Q: What does rev-vdW-DF2 give for Bi₂In₂GaSbSe₉ (Cm, No. 8) (remark: doubtful: the cell and its end members may not have kept one structure)?
A: The mixing energy relative to Bi₂In₂Sb₂Se₉ and Bi₂In₂Ga₂Se₉ in the C2/m structure is 0.042 meV atom⁻¹.